| formula | space group | method | remark | mixing enthalpy with respect to Cmce CsO and Cmce RbO [meV/atom] |
|---|---|---|---|---|
| CsRb3O4 | C2 | GAM | doubtful: it includes the strain energy of another functional's geometry | 5.138 |